{"formula": "YMgIn2", "sg": "P4/mmm", "xc": "r2SCAN", "unscreened intraband plasma energy [eV]": 5.12, "lowest bulk plasmon energy [eV]": 12.35, "localized surface plasmon resonance quality factor −ε_1/ε_2 at 633 nm": 0.22, "solar absorptance α_s (opaque) [%]": 37, "luminous transmittance of a 10 nm thick film [%]": 15, "spectral width of the hyperbolic regime [eV]": 0.00}
{"formula": "monoclinic Ag5AuZn4", "sg": "C2/m", "xc": "r2SCAN", "unscreened intraband plasma energy [eV]": 6.16, "lowest bare plasma energy over all polarisations [eV]": 5.77, "localized surface plasmon resonance quality factor −ε_1/ε_2 at 633 nm": 1.2, "solar absorptance α_s (opaque) [%]": 21, "luminous transmittance of a 10 nm thick film [%]": 24, "spectral width of the hyperbolic regime [eV]": 0.00}
{"formula": "cubic Ba4SrNb3O12", "sg": "Im-3m", "xc": "r2SCAN", "unscreened intraband plasma energy [eV]": 1.58, "lowest bulk plasmon energy [eV]": 0.76, "optical transparency window width ΔE above the plasmon [eV]": 0.37, "solar absorptance α_s (opaque) [%]": 86, "luminous transmittance of a 10 nm thick film [%]": 95, "mean ε2 over 800–2500 nm (interband only, no Drude term)": 0.59}
{"formula": "Mg6InSn5", "sg": "Immm", "xc": "r2SCAN", "unscreened intraband plasma energy [eV]": 8.21, "lowest bare plasma energy over all polarisations [eV]": 7.00, "lowest bulk plasmon energy [eV]": 12.60, "localized surface plasmon resonance quality factor −ε_1/ε_2 at 633 nm": 0.23, "solar absorptance α_s (opaque) [%]": 18, "luminous transmittance of a 10 nm thick film [%]": 16}